Computed values

Q: What does HSE06@PBE give for a sheet of ZnSnSe2 (R3m) (layer count 2)?
A: The computed band gap is 1.37 eV.

Task: estimate the DFT (PBEsol) result for the (010) Cu2NiPt surface (Cm) (4.0 Å thick film).
Answer: computed band gap 0.00 eV

Task: estimate the DFT (PBEsol) result for a sheet of CdSnO2.
Answer: computed band gap 1.72 eV

As measured, AlP (zincblende, F-43m) has a band gap of 2.45 eV (298 K, indirect).
Q: What does PBE0@PBE give for wurtzite AlP (P63mc)?
A: The computed band gap is 3.34 eV.